Simulation summary

formula  symmetry  theory  remark  bulk ballistic conductance per area at 300 K (along [0001]) [×10¹⁵ S/m²]
Ta2N (ditantalum nitride)  No. 164  PBEsol on rescaled r2SCAN geometries  not checked against measurements  0.911